DFT results

Compound  System  Functional  Remark  Result
aqueous cleavage of the Si-N bond of Si(NH2)2(OH)-NHSiH3 (a cluster model of silicon nitride) by H2O2 (keeping its O-O bond)  3 further explicit waters, etchant at 1 mol/L, associative path  r²SCAN-D4/SMD//B3LYP-D4  this method missed its lab check  fourth transition-state free energy with respect to infinitely separated reactants (silicon–nitrogen bond cleavage, 25 °C) 24.1 kJ mol⁻¹; relative Gibbs energy of the post-reaction complex (25 °C, separated reactants as zero) -47.2 kJ mol⁻¹
reaction In(OH)₂(H₂O)-AsH₂ + CH3COOH (aq, In-As cleavage, InAs cluster model)  3 further explicit waters, etchant at 1 mol/L, a path on which the metal first binds the new group  ωB97M-V/SMD//B3LYP-D4  this method missed its lab check; the vibrations don't confirm a saddle; includes the metal's uptake of water; the metal may hold too few waters  fourth transition-state free energy with respect to infinitely separated reactants (indium–arsenic bond cleavage, 25 °C) 15.6 kJ mol⁻¹
cleavage of the Si–O bond in the borosilicate glass model cluster SiF₃–OB(OH)₂ by aqueous F⁻  3 further explicit waters, etchant at 1 mol/L, associative path  LC-ωPBE-D3(BJ)/SMD//B3LYP-D4  this method missed its lab check  fourth transition-state free energy with respect to infinitely separated reactants (silicon–oxygen bond cleavage, 25 °C) -12.4 kJ mol⁻¹; relative Gibbs energy of the post-reaction complex (25 °C, separated reactants as zero) -35.4 kJ mol⁻¹
H₃PO₄-facilitated water attack on cluster-modeled SiCN (Si(NH₂)₃-NHSi(CH₃)₃) with Si-N bond rupture in an aqueous medium  3 further explicit waters, etchant at 1 mol/L, associative path  ωB97M-V/C-PCM//B3LYP-D4  this method missed its lab check  ΔG(TS4) vs. separated reactants (Si-O formation, 25 °C) -5.8 kJ mol⁻¹; G(INT4, adduct) − G(separated reactants) at 25 °C -39.5 kJ mol⁻¹; G_rel of the 5th intermediate (adduct, T = 25 °C, referenced to separated reactants) -67.6 kJ mol⁻¹; Gibbs energy of the sixth transition state relative to the separated reactants (H transfer, 25 °C) -47.9 kJ/mol; Gibbs free energy of intermediate 6 (adduct) relative to the separated reactants at 25 °C -66.8 kJ mol⁻¹; Gibbs energy of the seventh transition state relative to the separated reactants (Si-N breaks, 25 °C) -10.4 kJ/mol
cleavage of the Sn–O bond by the oxygen atom of NH₂OH in a Sn(OH)₃-OSn(OH)₃ cluster representing SnO₂ in water  3 further explicit waters, etchant at 1 mol/L, a path on which the metal first binds the new group  r²SCAN-D4/SMD//B3LYP-D4  this method missed its lab check; no saddle was found, so a constrained structure stands in for it; includes the metal's uptake of water; the metal may hold too few waters; forms with a further bridge, which can be much lower, were left out  fourth transition-state free energy with respect to infinitely separated reactants (tin–oxygen bond cleavage, 25 °C) -60.2 kJ mol⁻¹
H₂F₃⁻ attack on a Si(OSiH₃)F₂-OSiH₃ cluster representing SiO₂ with Si–O bond rupture in aqueous medium  3 further explicit waters, etchant at 1 mol/L, associative path  PBE0-D3(BJ)/SMD//B3LYP-D4  this method missed its lab check  fourth transition-state free energy with respect to infinitely separated reactants (silicon–oxygen bond cleavage, 25 °C) 22.9 kJ mol⁻¹; relative Gibbs energy of the post-reaction complex (25 °C, separated reactants as zero) -0.1 kJ mol⁻¹
the aqueous cleavage of the Sn-O bond of Sn(CH3)(OH)2-OSn(OH)2CH3 (a cluster model of a tin-oxo resist) by oxalic acid  3 further explicit waters, etchant at 1 mol/L, a path on which the metal first binds the new group  ωB97M-V/SMD//B3LYP-D4  this method missed its lab check; includes the metal's uptake of water; the metal may hold too few waters; forms with a further bridge, which can be much lower, were left out  fourth transition-state free energy with respect to infinitely separated reactants (tin–oxygen bond cleavage, 25 °C) -38.3 kJ mol⁻¹; relative Gibbs energy of the post-reaction complex (25 °C, separated reactants as zero) -51.1 kJ mol⁻¹
breaking of the Si–N bond by two molecules of aqueous HF in a SiF₃-NHSiH₃ cluster representing silicon nitride  3 further explicit waters, etchant at 1 mol/L, its parts already together, associative path  r²SCAN-D4/SMD//B3LYP-D4  this method missed its lab check; no saddle was found, so a constrained structure stands in for it  fourth transition-state free energy with respect to infinitely separated reactants (silicon–nitrogen bond cleavage, 25 °C) -30.1 kJ mol⁻¹
cleavage of the Si–N bond of the silicon nitride cluster model Si(NH₂)₃-NHSi(OH)₃ by H₃PO₄ in aqueous solution  3 further explicit waters, etchant at 1 mol/L, associative path  ωB97M-V/C-PCM//B3LYP-D4  this method missed its lab check  fourth transition-state free energy with respect to infinitely separated reactants (silicon–nitrogen bond cleavage, 25 °C) -28.5 kJ mol⁻¹; relative Gibbs energy of the post-reaction complex (25 °C, separated reactants as zero) -43.5 kJ mol⁻¹
aqueous cleavage of the Si-N bond of Si(NH2)3-NHSiH3 (a cluster model of silicon nitride) by water (helped by NH4⁺)  3 further explicit waters, etchant at 1 mol/L, associative path  r²SCAN-D4/SMD//B3LYP-D4  this method missed its lab check  Gibbs free energy change at 25 °C from the separated reactants to transition state 4 (H-transfer step) 0.9 kJ mol⁻¹; G(INT4, adduct) − G(separated reactants) at 25 °C 0.4 kJ mol⁻¹; Gibbs free energy of TS5 (H transfer) relative to the separated reactants at 25 °C 2.7 kJ mol⁻¹; G_rel of the 5th intermediate (adduct, T = 25 °C, referenced to separated reactants) -4.7 kJ mol⁻¹; TS6 Gibbs energy vs. free reactants (Si-N bond rupture, 25 °C) 1.3 kJ mol⁻¹; relative Gibbs energy of the post-reaction complex (25 °C, separated reactants as zero) -80.6 kJ mol⁻¹
the aqueous oxidation of the Ge-Si bond of Ge(OH)3-SiH3 (a cluster model of SiGe) by H2O2  3 further explicit waters, etchant at 1 mol/L, multistep oxidation  PBE0-D3(BJ)/SMD//B3LYP-D4  this method missed its lab check; in ωB97M-V/SMD it lies below a neighboring minimum, so is no barrier from that side  TS4 free energy referenced to the infinitely separated reactants (Si–O bond rupture and H transfer, 25 °C) 31.1 kJ mol⁻¹
the aqueous cleavage of the Si-N bond of Si(NH2)2F-NHSiH3 (a cluster model of silicon nitride) by NH3  3 further explicit waters, etchant at 1 mol/L, associative path  r²SCAN-D4/SMD//B3LYP-D4  this method missed its lab check; in ωB97M-V/SMD it lies below a neighboring minimum, so is no barrier from that side  Gibbs free energy change at 25 °C from the separated reactants to transition state 4 (H-transfer step) 50.0 kJ mol⁻¹
oxidative attack of aqueous HO₂⁻ on the Ge–Si bond of the Ge(OH)₂F–SiH₃ cluster model of SiGe  3 further explicit waters, etchant at 1 mol/L, multistep oxidation  ωB97M-V/C-PCM//B3LYP-D4  this method missed its lab check  Gibbs energy of the fourth transition state relative to the separated reactants (Si-O forms and 2 H transfers, 25 °C) -39.2 kJ/mol; Gibbs energy of the fourth intermediate relative to the separated reactants (with the bond broken and nothing in its place, 25 °C) -72.1 kJ/mol; Gibbs energy of the fifth transition state relative to the separated reactants (Si-O breaks and H transfer, 25 °C) -71.3 kJ/mol; Gibbs energy of the fifth intermediate relative to the separated reactants (with the bond broken and nothing in its place, 25 °C) -113.7 kJ/mol; Gibbs energy of the sixth transition state relative to the separated reactants (Ge-O forms, O-O breaks and H transfer, 25 °C) -27.2 kJ/mol; relative Gibbs energy of the post-reaction complex (25 °C, separated reactants as zero) -503.7 kJ mol⁻¹
the aqueous cleavage of the Si-Sn bond of SiF3-SnH3 (a cluster model of SiGeSn) by water  3 further explicit waters, in pure water, associative path  DLPNO-CCSD(T)/CBS//B3LYP-D4 plus ωB97M-V/SMD solvation  this method missed its lab check  Gibbs free energy change at 25 °C from the separated reactants to transition state 4 (H-transfer step) 41.1 kJ mol⁻¹; relative Gibbs energy of the post-reaction complex (25 °C, separated reactants as zero) -55.8 kJ mol⁻¹
the aqueous cleavage of the Sb-O bond of Sb(OH)2-OSb(OH)2 (a cluster model of the native oxide of a III-V compound of Sb) by F⁻  3 further explicit waters, etchant at 1 mol/L, associative path  r²SCAN-D4/SMD//B3LYP-D4  this method missed its lab check; no saddle was found, so a constrained structure stands in for it; in ωB97M-V/SMD it lies below a neighboring minimum, so is no barrier from that side  fourth transition-state free energy with respect to infinitely separated reactants (antimony–oxygen bond cleavage, 25 °C) 41.4 kJ mol⁻¹
aqueous HO₂⁻ etch step that breaks the Si-O bond of the SiO₂ model cluster Si(OSiH₃)F₂-OSiH₃ but not the etchant's O-O bond  3 further explicit waters, etchant at 1 mol/L, associative path  LC-ωPBE-D3(BJ)/SMD//B3LYP-D4  this method missed its lab check  fourth transition-state free energy with respect to infinitely separated reactants (silicon–oxygen bond cleavage, 25 °C) 13.8 kJ mol⁻¹; relative Gibbs energy of the post-reaction complex (25 °C, separated reactants as zero) -19.3 kJ mol⁻¹
the aqueous cleavage of the Si-N bond of Si(NH2)F2-NHSiH3 (a cluster model of silicon nitride) by acid hydrolysis with H3O⁺  3 further explicit waters, etchant at 1 mol/L, associative path  DLPNO-CCSD(T)/CBS//B3LYP-D4 plus ωB97M-V/SMD solvation  this method missed its lab check  ΔG(TS4) vs. separated reactants (Si-O formation, 25 °C) -17.1 kJ mol⁻¹; G(INT4, adduct) − G(separated reactants) at 25 °C -41.5 kJ mol⁻¹; Gibbs energy of the fifth transition state relative to the separated reactants (Si-N breaks and H transfer, 25 °C) 2.6 kJ/mol; relative Gibbs energy of the post-reaction complex (25 °C, separated reactants as zero) -75.7 kJ mol⁻¹
HF₂⁻ attack on a SiH₂(OH)-SnH₃ cluster representing SiGeSn with Si–Sn bond rupture in aqueous medium  3 further explicit waters, etchant at 1 mol/L, direct path with no adduct  ωB97M-V/C-PCM//B3LYP-D4  this method missed its lab check  Gibbs energy ΔG of the 2-fold H-transfer transition state TS4 referenced to the separate reactants at 25 °C 2.7 kJ mol⁻¹; relative Gibbs energy of the post-reaction complex (25 °C, separated reactants as zero) -87.3 kJ mol⁻¹
the aqueous cleavage of the Si-O bond of Si(OH)2F-OSiH3 (a cluster model of SiO2) by acid hydrolysis with H3O⁺  4 further explicit waters, etchant at 1 mol/L, associative path  ωB97M-V/C-PCM//B3LYP-D4  this method missed its lab check; probably too high, as the hydronium must stay beside the bond  fourth transition-state free energy with respect to infinitely separated reactants (silicon–oxygen bond cleavage, 25 °C) 71.3 kJ mol⁻¹; relative Gibbs energy of the post-reaction complex (25 °C, separated reactants as zero) 52.4 kJ mol⁻¹
the aqueous cleavage of the Si-N bond of Si(OH)3-NHSiF3 (a cluster model of silicon nitride) by HF with H3O⁺  3 further explicit waters, etchant at 1 mol/L, its parts already together, associative path  ωB97M-V/C-PCM//B3LYP-D4  this method missed its lab check  TS4 free energy referenced to the infinitely separated reactants (Si–N bond rupture and H transfer, 25 °C) 14.6 kJ mol⁻¹; relative Gibbs energy of the post-reaction complex (25 °C, separated reactants as zero) -28.7 kJ mol⁻¹
Si–N bond cleavage in Si(CH₃)(NH₂)₂-NHSiH₃ (a cluster model of SiCN) by HF together with H₃O⁺ in aqueous solution  3 further explicit waters, etchant at 1 mol/L, its parts already together, associative path  PBE0-D3(BJ)/SMD//B3LYP-D4  this method missed its lab check; no saddle was found, so a constrained structure stands in for it  fourth transition-state free energy with respect to infinitely separated reactants (silicon–nitrogen bond cleavage, 25 °C) -63.5 kJ mol⁻¹
Si-N bond breaking by H2O (aqueous, Si3N4 cluster model Si(NHSiH₃)(NH₂)₂-NH₂)  3 further explicit waters, in pure water, associative path  ωB97M-V/SMD//B3LYP-D4  this method missed its lab check  fourth transition-state free energy with respect to infinitely separated reactants (silicon–nitrogen bond cleavage, 25 °C) -7.2 kJ mol⁻¹; relative Gibbs energy of the post-reaction complex (25 °C, separated reactants as zero) -49.9 kJ mol⁻¹
the aqueous cleavage of the Si-O bond of Si(OSiH3)2(OH)-OSiH3 (a cluster model of SiO2) by water (helped by F⁻)  3 further explicit waters, etchant at 1 mol/L, associative path  PBE0-D3(BJ)/SMD//B3LYP-D4  this method missed its lab check  fourth transition-state free energy with respect to infinitely separated reactants (silicon–oxygen bond cleavage, 25 °C) 70.8 kJ mol⁻¹; relative Gibbs energy of the post-reaction complex (25 °C, separated reactants as zero) 15.6 kJ mol⁻¹
aqueous cleavage of the Si-O bond of SiF2-O in the ring SiF2O(SiH2O)3 (a cluster model of SiO2) by F⁻  3 further explicit waters, etchant at 1 mol/L, associative path  LC-ωPBE-D3(BJ)/SMD//B3LYP-D4  this method missed its lab check  fourth transition-state free energy with respect to infinitely separated reactants (silicon–oxygen bond cleavage, 25 °C) 29.5 kJ mol⁻¹; relative Gibbs energy of the post-reaction complex (25 °C, separated reactants as zero) -1.0 kJ mol⁻¹
Si–O bond cleavage in Si(OH)F₂-OSiH₃ (a cluster model of SiO₂) by aqueous F⁻ in the presence of NH₄⁺  3 further explicit waters, etchant at 1 mol/L, its parts already together, associative path  LC-ωPBE-D3(BJ)/SMD//B3LYP-D4  this method missed its lab check; the vibrations don't confirm a saddle  fourth transition-state free energy with respect to infinitely separated reactants (silicon–oxygen bond cleavage, 25 °C) 37.8 kJ mol⁻¹
H₃PO₄-induced Si–O scission of Si(NH₂)₂(OH)-OSiH₃ (SiON cluster model) in water  3 further explicit waters, etchant at 1 mol/L, associative path  LC-ωPBE-D3(BJ)/SMD//B3LYP-D4  this method missed its lab check; in ωB97M-V/SMD it lies below a neighboring minimum, so is no barrier from that side  Gibbs energy ΔG of the 2-fold H-transfer transition state TS4 referenced to the separate reactants at 25 °C -18.4 kJ mol⁻¹
the aqueous cleavage of the Si-N bond of Si(NH2)3-NHSiF3 (a cluster model of silicon nitride) by HF with H3O⁺  3 further explicit waters, etchant at 1 mol/L, its parts already together, associative path  r²SCAN-D4/SMD//B3LYP-D4  this method missed its lab check  ΔG(TS4) vs. separated reactants (Si-F formation, 25 °C) -58.6 kJ mol⁻¹; G(INT4, adduct) − G(separated reactants) at 25 °C -164.6 kJ mol⁻¹; Gibbs free energy change from the isolated reactants to the fifth transition state, which involves 2 hydrogen transfers, at 25 °C -89.1 kJ mol⁻¹; G_rel of the 5th intermediate (adduct, T = 25 °C, referenced to separated reactants) -96.2 kJ mol⁻¹; TS6 Gibbs energy vs. free reactants (Si-N bond rupture, 25 °C) -90.8 kJ mol⁻¹; relative Gibbs energy of the post-reaction complex (25 °C, separated reactants as zero) -187.9 kJ mol⁻¹
Si(NH₂)₃-NHSi(OH)₃ + H₃O⁺ acid hydrolysis reaction in water (Si–N cleavage, silicon nitride cluster model)  3 further explicit waters, etchant at 1 mol/L, associative path  LC-ωPBE-D3(BJ)/SMD//B3LYP-D4  this method missed its lab check  Gibbs energy ΔG of the 3-fold H-transfer transition state TS4 referenced to the separate reactants at 25 °C -20.1 kJ mol⁻¹; G(INT4, adduct) − G(separated reactants) at 25 °C -55.5 kJ mol⁻¹; Gibbs free energy of TS5 (H transfer) relative to the separated reactants at 25 °C -45.2 kJ mol⁻¹; G_rel of the 5th intermediate (adduct, T = 25 °C, referenced to separated reactants) -48.0 kJ mol⁻¹; TS6 Gibbs energy vs. free reactants (Si-N bond rupture, 25 °C) -27.3 kJ mol⁻¹; relative Gibbs energy of the post-reaction complex (25 °C, separated reactants as zero) -135.2 kJ mol⁻¹
Si–N bond cleavage by aqueous HF₂⁻ in the silicon nitride cluster model Si(NH₂)(OH)₂-N(SiH₃)₂  3 further explicit waters, etchant at 1 mol/L, associative path  ωB97M-V/SMD//B3LYP-D4  this method missed its lab check  fourth transition-state free energy with respect to infinitely separated reactants (silicon–nitrogen bond cleavage, 25 °C) 36.1 kJ mol⁻¹; relative Gibbs energy of the post-reaction complex (25 °C, separated reactants as zero) -50.3 kJ mol⁻¹
Si–O bond cleavage in Si(OSiH₃)F₂-OSiH₃ (a cluster model of SiO₂) by HF in aqueous solution  4 further explicit waters, etchant at 1 mol/L, associative path  ωB97M-V/SMD//B3LYP-D4  this method missed its lab check  fourth transition-state free energy with respect to infinitely separated reactants (silicon–oxygen bond cleavage, 25 °C) 34.3 kJ mol⁻¹; relative Gibbs energy of the post-reaction complex (25 °C, separated reactants as zero) 27.1 kJ mol⁻¹
splitting of SiH₂(GeH₃)-GeH₃ (model cluster for SiGe) at its Si–Ge bond by the HF₂⁻ anion together with the NH₄⁺ cation in aqueous medium  3 further explicit waters, etchant at 1 mol/L, its parts already together, associative path  r²SCAN-D4/SMD//B3LYP-D4  this method missed its lab check; in ωB97M-V/SMD it lies below a neighboring minimum, so is no barrier from that side  Gibbs free energy change at 25 °C from the separated reactants to transition state 4 (H-transfer step) 72.6 kJ mol⁻¹
cleavage of the Si–N bond of the silicon nitride cluster model Si(NH₂)₂(OH)-NHSiH₃ by NH₃ in aqueous solution  3 further explicit waters, etchant at 1 mol/L, associative path  r²SCAN-D4/SMD//B3LYP-D4  this method missed its lab check  fourth transition-state free energy with respect to infinitely separated reactants (silicon–nitrogen bond cleavage, 25 °C) 74.9 kJ mol⁻¹; relative Gibbs energy of the post-reaction complex (25 °C, separated reactants as zero) 4.5 kJ mol⁻¹